Computed values

When AlMg$_{30}$CaO$_{32}$ in P4/mmm is calculated with DFT-r2SCAN, the volume is 9.5 Å³ per atom.

We ran DFT-r2SCAN on Ca2MgSbO6 in P21/c and found that its elastic constant (C11) is 219 GPa, its elastic constant (C12) is 88.3 GPa, its elastic constant (C13) is 94.6 GPa, its elastic constant (C22) is 213 GPa, its elastic constant (C23) is 101 GPa and its elastic constant (C33) is 201 GPa.

When V2Mo in C2/m is calculated with DFT-r2SCAN, the colour CIELAB (L*) is 82, the colour CIELAB (a*) is -1, the colour CIELAB (b*) is 4 and the colour CIELAB (C*) is 4.

We ran DFT-r2SCAN on C15 Co$_{2}$Nb and found that its interband ε2 (0.5 eV) is 130, its interband ε2 (0.75 eV) is 103, its interband ε2 (1 eV) is 59, its interband ε2 (1.25 eV) is 49, its interband ε2 (1.5 eV) is 32 and its interband ε2 (2 eV) is 28.

When AlCuNa$_{2}$F$_{7}$ in Imma is calculated with DFT-r2SCAN, the electron mass (along a) is 8.3 m_e, the electron mass (along b) is 8.3 m_e and the electron mass (along c) is 18 m_e.

When Bi2Nb3Se6 in P63/mcm is calculated with r2SCAN+rVV10, the reflectance (450 nm) is 39 %, the reflectance (550 nm) is 39 %, the reflectance (633 nm) is 39 % and the reflectance (650 nm) is 39 %.

We ran r2SCAN+rVV10 on SnMnSe$_{3}$ in P2$_{1}$/m and found that its states at the Fermi level per eV per atom of its element (Mn 3d) is 0.31, its states at the Fermi level per eV per atom of its element (Sn 5s) is 0.16, its states at the Fermi level per eV per atom of its element (Sn 5p) is 0.077 and its states at the Fermi level per eV per atom of its element (Se 4p) is 0.37.

We ran DFT-r2SCAN on HgCs$_{2}$B$_{9}$Se$_{9}$ in P$\bar{1}$ and found that its elastic constant (C11) is 15.1 GPa, its elastic constant (C12) is 9.0 GPa, its elastic constant (C13) is 11.6 GPa, its elastic constant (C22) is 16.6 GPa, its elastic constant (C23) is 13.5 GPa and its elastic constant (C33) is 30.6 GPa.